DFT results

According to DFT-PBEsol, the point defect Brᵢ⁰ in rock-salt AgBr in Fm3̄m (Ag-rich limit, 32-atom supercell) (remark: doubtful: it includes the strain energy of another functional's geometry) has an E_form of 0.75 eV.

According to DFT-PBE, SnGe in R3̄m (remark: doubtful) has a DOS near EF (about ±0.2 eV) of 0.058 states/eV per atom.